DFT results

1. RbVCl3 in P63/mmc: WC (remark: not the ground state) magnetic moment 0.45 μB per atom
2. HfTaCd in P4/nmm: MACE-MPA-0 (machine-learned potential) (remark: doubtful: it relaxed to a cell whose proportions differ from the given one's by over 8%) shear modulus (Hill average) 31.64 GPa, Young's modulus (Hill average) 84.66 GPa, elastic constant C11 127.2 GPa, elastic constant C12 71.00 GPa, elastic constant C13 78.53 GPa, elastic constant C33 88.41 GPa